Relaxed structures from a DFT study of Sb on P's site at the P core of the 30° Shockley partial in InP (F-43m)

They can include metastable forms and reference structures, such as a clean host or a free molecule. Learned potentials proposed many of the starting structures, and made any amorphous part.

The defect in the dipole's cell (In288P287Sb), relaxed in r2SCAN:
576
Lattice="22.3452 -20.4671 0.9988 21.172 20.4671 -0.9253 0 0 16.707" pbc="T T T"
P 13.009 9.801 -0.405
In 27.549 7.21 -0.255
P 27.514 9.765 -0.255
In 15.438 10.637 -0.274
In 29.914 10.617 -0.335
P 17.896 6.39 -0.227
P 25.142 6.369 -0.195
In 20.316 7.228 -0.192
P 20.285 9.783 -0.206
In 22.699 10.628 -0.203
P 15.467 13.196 -0.248
P 22.7 13.185 -0.162
In 17.89 14.044 -0.17
In 25.107 14.033 -0.199
In 25.218 3.814 -0.135
P 17.962 16.601 -0.076
P 25.134 16.592 -0.112
In 20.384 17.469 -0.053
In 15.866 0.445 0.035
In 22.94 0.413 0.022
P 13.531 -0.478 0.144
In 27.996 -2.979 0.235
In 13.546 -3.035 0.294
P 30.529 -7.223 0.392
P 32.975 -3.739 0.368
In 11.18 -6.571 0.484
In 32.949 -6.317 0.484
P 11.223 -4.054 0.489
P 8.75 -7.313 0.636
In 6.353 -3.009 0.736
In 35.416 -2.926 0.85
P 6.401 -0.443 0.925
In 4.068 0.48 1.003
P 42.946 -0.44 1.113
In 40.556 0.427 1.173
P 4.411 3.016 1.248
P 35.618 -0.395 1.281
In 6.858 3.866 1.335
P 6.92 6.416 1.431
In 35.925 3.884 1.519
P 35.97 6.436 1.558
In 9.363 7.219 1.622
P 10.005 -0.65 1.69
P 11.902 2.927 1.727
P 33.522 3.123 1.688
In 31.149 7.274 1.704
P 31.137 9.818 1.736
In 11.796 10.68 1.666
In 14.311 3.832 1.847
P 14.248 6.389 1.765
P 28.763 6.38 1.828
P 16.656 9.79 1.825
In 26.313 10.623 1.839
In 28.826 3.821 1.888
P 21.526 6.377 1.904
In 16.673 7.233 1.852
In 23.938 7.222 1.893
P 23.904 9.778 1.883
In 19.076 10.635 1.881
P 19.093 13.193 1.92
P 26.306 13.18 1.876
In 21.508 14.046 1.936
P 31.261 -0.455 1.977
P 19.185 2.977 1.953
P 26.427 2.967 1.957
In 21.598 3.822 1.968
P 21.567 16.604 2.03
In 23.977 17.472 2.002
P 24.175 -0.441 2.108
In 19.353 0.428 2.133
In 26.575 0.414 2.07
P 16.955 -0.427 2.184
In 12.269 0.417 2.155
P 19.526 -17.48 2.301
In 21.932 -16.615 2.255
P 22.004 -14.057 2.338
In 24.417 -13.2 2.349
In 21.994 -6.39 2.339
P 21.927 -3.836 2.262
In 17.104 -2.981 2.298
In 24.341 -2.991 2.269
In 33.506 0.657 2.332
In 17.199 -13.193 2.398
P 17.202 -10.638 2.426
P 24.443 -10.643 2.375
In 19.609 -9.793 2.376
In 26.865 -9.803 2.417
P 19.583 -7.237 2.357
P 26.855 -7.244 2.385
In 14.755 -6.408 2.447
P 14.711 -3.85 2.405
P 29.231 -3.837 2.356
In 31.651 -2.951 2.393
In 29.277 -6.393 2.46
In 9.974 -3.121 2.489
P 31.728 -10.675 2.563
In 12.378 -9.827 2.565
P 12.362 -7.276 2.606
P 34.163 -7.213 2.6
In 7.535 -6.445 2.717
In 36.598 -6.396 2.829
P 7.566 -3.894 2.774
In 7.842 0.424 2.839
P 36.657 -3.838 2.92
In 39.104 -3.007 3.019
P 2.97 -0.434 3.103
P 39.364 -0.459 3.242
In 0.581 0.439 3.165
In 36.974 0.374 3.353
P 8.141 2.933 3.388
P 37.097 2.959 3.573
P 10.587 6.316 3.73
In 34.776 7.264 3.664
In 10.598 3.733 3.751
In 32.381 3.978 3.805
P 32.349 6.504 3.795
In 13.004 7.219 3.835
P 13.007 9.792 3.773
In 29.927 10.648 3.83
In 27.557 7.232 3.916
P 27.525 9.789 3.918
In 15.432 10.64 3.902
P 15.456 13.203 3.929
P 15.534 2.973 3.972
P 30.035 2.963 3.963
In 17.959 3.821 4.027
In 25.219 3.821 4.037
P 17.891 6.377 3.952
P 25.152 6.378 3.978
In 20.31 7.224 3.987
P 20.288 9.782 3.97
In 22.702 10.633 3.975
P 22.716 13.192 4.013
In 17.881 14.044 4.011
In 25.125 14.05 3.978
In 30.121 0.385 4.106
P 22.816 2.971 4.063
P 17.944 16.601 4.113
P 25.191 16.613 4.061
In 20.364 17.466 4.127
P 27.73 -0.452 4.197
P 20.586 -0.436 4.207
In 15.68 0.429 4.238
In 22.979 0.42 4.188
P 23.13 -17.471 4.339
In 25.551 -16.608 4.345
In 20.72 -2.988 4.346
In 18.314 -16.627 4.398
P 25.627 -14.05 4.438
In 20.793 -13.206 4.431
P 23.205 -7.238 4.436
In 18.379 -6.394 4.449
P 18.319 -3.84 4.379
P 25.562 -3.844 4.377
In 27.982 -2.993 4.419
P 13.249 -0.439 4.369
P 18.387 -14.064 4.475
In 28.049 -13.194 4.509
P 20.811 -10.646 4.464
P 28.089 -10.635 4.521
In 16.003 -9.801 4.526
In 23.224 -9.795 4.459
P 15.978 -7.249 4.518
In 25.625 -6.398 4.461
P 32.988 -3.728 4.542
In 13.487 -2.992 4.475
P 13.605 -10.659 4.621
In 30.518 -9.789 4.632
P 30.532 -7.218 4.569
In 11.122 -6.377 4.67
In 32.952 -6.309 4.659
P 11.075 -3.789 4.688
P 8.737 -7.266 4.794
In 6.437 -3.01 4.902
In 35.455 -2.97 5.02
P 6.727 -0.449 4.993
In 4.286 0.43 5.14
In 33.591 0.65 5.13
P 42.88 -0.441 5.294
In 40.49 0.43 5.373
P 4.448 2.985 5.415
P 35.836 -0.473 5.484
In 6.886 3.822 5.469
P 6.932 6.385 5.586
In 35.951 3.894 5.678
P 35.977 6.443 5.742
In 9.364 7.211 5.788
In 11.795 10.678 5.84
P 11.849 2.891 5.926
P 33.565 3.1 5.863
P 14.233 6.365 5.946
In 31.142 7.285 5.898
P 31.134 9.826 5.905
In 14.28 3.801 6.033
In 28.814 3.826 6.029
P 28.757 6.385 5.998
In 16.66 7.22 6.026
P 16.65 9.78 5.997
In 26.311 10.617 6.016
P 19.194 2.977 6.128
P 26.417 2.968 6.13
In 21.605 3.822 6.144
P 21.528 6.377 6.079
In 23.94 7.22 6.066
P 23.903 9.776 6.059
In 19.072 10.628 6.055
P 19.095 13.187 6.092
P 26.3 13.173 6.058
In 21.51 14.045 6.107
P 31.467 -0.382 6.181
P 21.575 16.604 6.193
In 23.983 17.481 6.159
P 16.981 -0.436 6.283
P 24.147 -0.445 6.302
In 19.372 0.427 6.269
In 26.538 0.415 6.272
In 21.921 -16.613 6.432
P 21.923 -3.836 6.45
P 19.512 -17.479 6.477
P 21.998 -14.055 6.514
In 24.411 -13.195 6.521
P 24.443 -10.637 6.549
P 19.58 -7.235 6.544
In 21.991 -6.39 6.522
P 14.715 -3.859 6.537
P 29.258 -3.812 6.53
In 17.106 -2.989 6.456
In 24.337 -2.994 6.452
In 12.124 0.405 6.547
In 17.206 -13.188 6.576
P 17.202 -10.634 6.613
In 19.61 -9.79 6.558
In 26.863 -9.785 6.597
P 26.863 -7.227 6.562
In 14.762 -6.415 6.605
In 29.289 -6.374 6.636
In 31.681 -2.905 6.569
P 31.728 -10.682 6.736
In 12.379 -9.833 6.703
P 12.366 -7.285 6.699
P 34.16 -7.216 6.776
In 7.529 -6.46 6.901
In 9.935 -3.118 6.901
In 36.594 -6.401 7.017
P 7.534 -3.913 6.992
P 36.644 -3.844 7.127
In 39.082 -2.993 7.206
P 3.005 -0.423 7.197
In 7.69 0.445 7.191
In 0.608 0.438 7.28
P 39.302 -0.441 7.458
In 36.912 0.454 7.604
P 8.096 2.964 7.582
P 9.953 -0.635 7.679
P 37.098 3.008 7.762
In 34.761 7.278 7.842
In 10.566 3.748 7.942
P 10.577 6.326 7.908
P 13.005 9.793 7.948
In 32.366 3.898 7.954
P 32.354 6.452 7.961
In 12.998 7.221 8.011
In 29.914 10.618 8.004
P 15.56 2.979 8.142
P 29.998 2.999 8.128
P 17.897 6.39 8.126
In 27.55 7.21 8.096
P 20.285 9.783 8.147
P 27.514 9.766 8.094
In 15.434 10.633 8.079
P 15.465 13.193 8.105
In 30.177 0.452 8.21
P 22.812 2.966 8.245
In 17.972 3.839 8.197
In 25.218 3.815 8.218
P 25.142 6.369 8.157
In 20.316 7.228 8.162
In 22.699 10.628 8.151
P 22.7 13.185 8.191
In 17.888 14.042 8.181
In 25.107 14.035 8.156
P 25.134 16.593 8.239
P 27.783 -0.434 8.343
P 17.96 16.599 8.276
In 20.382 17.468 8.296
P 20.536 -0.432 8.396
In 15.871 0.446 8.385
In 22.941 0.413 8.378
P 23.137 -17.472 8.504
In 25.559 -16.612 8.501
In 20.702 -2.984 8.525
P 13.536 -0.478 8.484
In 18.327 -16.617 8.583
P 25.63 -14.053 8.599
In 20.797 -13.202 8.611
P 20.817 -10.644 8.641
In 23.229 -9.792 8.635
P 23.214 -7.236 8.612
In 18.363 -6.389 8.63
In 25.632 -6.39 8.639
P 18.295 -3.832 8.562
P 25.575 -3.835 8.553
In 13.55 -3.034 8.646
In 27.996 -2.978 8.589
P 18.391 -14.057 8.654
In 28.054 -13.204 8.661
P 28.089 -10.642 8.688
In 15.985 -9.795 8.706
P 15.955 -7.237 8.703
P 30.529 -7.223 8.745
P 32.975 -3.739 8.722
P 13.576 -10.632 8.803
In 30.517 -9.795 8.804
In 11.182 -6.573 8.836
In 32.949 -6.317 8.837
P 11.228 -4.055 8.845
P 8.749 -7.312 8.954
In 6.351 -3.004 9.082
In 35.416 -2.926 9.203
P 6.407 -0.436 9.18
P 42.942 -0.44 9.443
In 4.074 0.476 9.354
In 40.553 0.427 9.517
P 35.618 -0.395 9.634
P 4.41 3.014 9.604
In 6.854 3.871 9.643
P 6.918 6.42 9.767
P 10.019 -0.653 9.912
In 35.925 3.885 9.873
P 35.97 6.436 9.913
P 33.521 3.124 10.043
In 9.362 7.217 9.969
In 11.796 10.679 10.017
P 11.898 2.926 10.074
P 14.246 6.387 10.118
In 31.148 7.278 10.056
P 31.132 9.824 10.083
In 14.308 3.83 10.197
In 28.826 3.822 10.242
P 28.763 6.382 10.18
In 16.671 7.23 10.204
In 23.935 7.216 10.246
P 16.653 9.787 10.178
P 23.9 9.771 10.236
In 19.073 10.632 10.233
In 26.309 10.611 10.19
P 26.301 13.165 10.226
P 31.262 -0.454 10.331
P 19.183 2.975 10.307
P 26.427 2.968 10.31
In 21.596 3.819 10.322
P 21.523 6.373 10.257
P 19.088 13.19 10.273
In 21.502 14.043 10.287
In 26.576 0.414 10.425
P 21.56 16.601 10.382
In 23.971 17.467 10.351
P 16.945 -0.426 10.541
P 24.175 -0.441 10.463
In 12.265 0.416 10.486
In 19.346 0.426 10.489
In 21.932 -16.615 10.604
P 21.928 -3.836 10.617
In 24.341 -2.991 10.625
P 19.526 -17.481 10.652
P 22.004 -14.057 10.689
In 24.417 -13.2 10.691
P 24.443 -10.643 10.724
In 19.609 -9.793 10.73
P 19.583 -7.237 10.713
P 26.855 -7.243 10.739
In 21.994 -6.39 10.694
P 29.232 -3.836 10.71
In 17.099 -2.98 10.654
In 31.652 -2.95 10.747
In 33.507 0.658 10.687
In 17.199 -13.193 10.753
P 17.202 -10.638 10.781
In 26.864 -9.801 10.771
In 14.75 -6.403 10.803
In 29.278 -6.392 10.814
P 14.704 -3.845 10.764
In 9.952 -3.109 10.825
P 31.728 -10.676 10.914
In 12.374 -9.82 10.921
P 12.355 -7.268 10.966
P 34.163 -7.214 10.953
In 7.541 -6.488 11.045
In 7.949 0.513 10.983
P 7.565 -3.947 11.091
In 36.598 -6.396 11.181
P 36.658 -3.838 11.273
In 39.104 -3.007 11.372
P 2.938 -0.435 11.437
In 0.557 0.438 11.499
P 39.368 -0.458 11.592
In 36.977 0.374 11.704
P 8.154 2.986 11.698
P 37.098 2.958 11.926
In 34.774 7.267 12.018
In 10.606 3.754 12.098
P 10.593 6.332 12.083
P 32.346 6.51 12.148
P 13.009 9.797 12.126
In 32.38 3.982 12.159
In 13.009 7.227 12.189
In 29.928 10.645 12.184
P 15.524 2.971 12.325
P 30.035 2.965 12.317
P 17.885 6.372 12.305
P 25.151 6.375 12.332
In 20.304 7.215 12.34
In 27.556 7.23 12.27
P 20.278 9.771 12.323
P 27.524 9.785 12.271
In 15.434 10.643 12.256
In 22.691 10.614 12.328
P 15.456 13.204 12.283
In 25.101 14.005 12.331
P 22.814 2.969 12.417
In 17.952 3.815 12.381
In 25.217 3.819 12.391
P 22.693 13.169 12.366
In 17.881 14.044 12.364
P 25.145 16.558 12.413
In 22.975 0.418 12.542
In 30.122 0.386 12.46
P 17.943 16.601 12.467
In 20.363 17.468 12.48
P 27.731 -0.452 12.551
P 20.582 -0.438 12.561
In 15.656 0.426 12.591
P 23.125 -17.471 12.69
In 25.54 -16.59 12.689
P 18.316 -3.84 12.734
P 25.563 -3.844 12.732
In 20.718 -2.989 12.7
P 13.213 -0.43 12.726
In 18.316 -16.628 12.751
P 18.389 -14.065 12.828
P 25.625 -14.037 12.784
In 20.795 -13.207 12.784
P 20.812 -10.647 12.817
In 23.225 -9.797 12.811
P 23.207 -7.24 12.789
In 18.377 -6.394 12.803
In 25.626 -6.399 12.816
In 13.467 -2.983 12.829
In 27.983 -2.993 12.773
In 28.053 -13.2 12.857
P 28.091 -10.639 12.872
In 16.001 -9.799 12.88
P 15.974 -7.247 12.872
P 30.533 -7.218 12.921
P 32.989 -3.727 12.896
P 13.602 -10.657 12.975
In 30.519 -9.79 12.983
In 11.107 -6.356 13.025
In 32.953 -6.309 13.012
P 11.046 -3.758 13.043
P 8.732 -7.27 13.147
In 6.414 -3.208 13.247
Sb 6.807 -0.458 13.329
In 35.456 -2.969 13.374
In 4.167 0.481 13.496
In 33.593 0.651 13.484
P 42.879 -0.439 13.647
In 40.489 0.428 13.727
P 35.839 -0.472 13.838
P 4.418 3.021 13.771
In 6.88 3.805 13.809
P 6.932 6.375 13.936
In 35.952 3.893 14.031
P 35.978 6.442 14.094
In 9.362 7.214 14.14
P 33.566 3.101 14.216
In 11.795 10.68 14.193
P 11.839 2.894 14.284
P 14.232 6.364 14.3
In 31.141 7.289 14.254
P 31.13 9.831 14.265
In 14.273 3.798 14.388
In 28.814 3.827 14.383
P 21.525 6.373 14.432
P 28.757 6.386 14.353
In 16.659 7.218 14.381
In 23.937 7.214 14.421
P 16.649 9.779 14.351
P 23.899 9.768 14.413
In 19.07 10.626 14.41
In 26.308 10.606 14.371
P 19.091 13.185 14.446
P 26.296 13.159 14.413
P 31.469 -0.382 14.534
P 19.19 2.974 14.481
P 26.417 2.968 14.484
In 21.602 3.819 14.498
In 21.505 14.042 14.462
P 21.57 16.602 14.548
In 23.981 17.474 14.516
P 16.968 -0.436 14.634
In 19.362 0.425 14.621
In 26.538 0.414 14.625
P 24.147 -0.446 14.655
P 19.511 -17.48 14.83
In 21.92 -16.614 14.785
P 21.924 -3.838 14.802
In 17.098 -2.989 14.808
In 24.337 -2.995 14.805
P 22 -14.055 14.868
In 17.207 -13.189 14.929
In 24.411 -13.192 14.874
P 24.445 -10.635 14.902
In 19.611 -9.792 14.911
P 19.581 -7.236 14.896
P 26.865 -7.232 14.916
In 21.992 -6.392 14.875
P 14.705 -3.856 14.887
P 29.259 -3.813 14.883
In 31.681 -2.905 14.923
In 12.1 0.408 14.932
P 17.203 -10.635 14.965
In 26.868 -9.791 14.951
P 12.357 -7.277 15.048
In 14.755 -6.411 14.958
In 29.29 -6.375 14.99
P 31.728 -10.68 15.09
In 12.374 -9.827 15.055
P 34.16 -7.214 15.13
In 7.537 -6.503 15.278
In 9.908 -3.094 15.276
In 36.595 -6.399 15.371
P 7.534 -3.965 15.374
P 36.645 -3.843 15.481
In 39.084 -2.992 15.561
P 2.976 -0.427 15.569
In 0.587 0.438 15.649
In 7.75 0.542 15.74
P 39.307 -0.44 15.816
In 36.916 0.453 15.959
P 8.108 3.048 15.963
P 37.099 3.008 16.115
P 9.951 -0.63 16.159
In 34.762 7.278 16.193
In 10.586 3.777 16.309
In 32.366 3.898 16.306
P 10.584 6.348 16.264
P 32.354 6.451 16.314
In 13.005 7.232 16.365
P 15.557 2.978 16.497
P 29.998 2.999 16.482
In 30.177 0.452 16.563
P 22.811 2.966 16.598
In 17.971 3.838 16.551
P 20.535 -0.433 16.745
P 27.783 -0.435 16.696
P 23.133 -17.471 16.86
In 18.328 -16.618 16.937
In 25.549 -16.591 16.865
P 18.293 -3.833 16.911
P 25.576 -3.836 16.906
In 20.701 -2.984 16.876
P 18.393 -14.057 17.007
P 25.628 -14.038 16.96
In 20.799 -13.203 16.965
In 28.061 -13.217 17.02
P 28.092 -10.651 17.044
P 20.818 -10.645 16.994
In 23.23 -9.794 16.99
P 23.214 -7.237 16.966
In 18.362 -6.39 16.981
In 25.633 -6.392 16.991
In 15.985 -9.796 17.057
P 15.955 -7.238 17.051
P 13.576 -10.632 17.151
In 30.517 -9.795 17.159
